Simulation summary

| Formula | Space group | System | Functional | Result |
|---|---|---|---|---|
| monoclinic Ga2AuMg2 | C2/m, #12 | Al substituting for Mg (9-fold site), on 1 of 12 sublattice sites | PBEsol | density of states within about 0.4 eV of the Fermi energy 0.300 states/eV per atom |
| monoclinic SnTaZrSe6 | Cm, #8 | - | r2SCAN+D3(BJ) | average spacing between neighboring layers 6.152 Å |